Computed values

| crystal | symmetry | case | method | remark | work function [eV] |
|---|---|---|---|---|---|
| CuPt₂Ti(110) surface | P4/mmm | film 4.6 angstroms in thickness | PBEsol | - | 4.79 |
| Al₆CuNiPt₂(010) surface | Cm | film 6.2 angstroms in thickness | PBEsol | - | 4.66 |
| S₂Se₂TaW | - | neutral V_{Se} defect (next to 1 Ta and 2 W) in a sheet, periodic cell with 36 atoms | r²SCAN+SOC | doubtful | 5.64 |
| rock-salt CrN | Fm-3m | (001) surface, 6.1 Å film | HSE06 | not the ground state; doubtful: this k-mesh is coarse for a metal | 3.71 |